Computed values

With r²SCAN shifted to the HSE06 gap + SOC, we obtain for KPb₂YBr₈ (space group P2/m) a n (λ = 589 nm, E at 38° to c) of 2.07, a principal refractive index at 589 nm (39° from a) of 2.12 and a refractive index for 589 nm light polarised parallel to the b-axis of 2.13.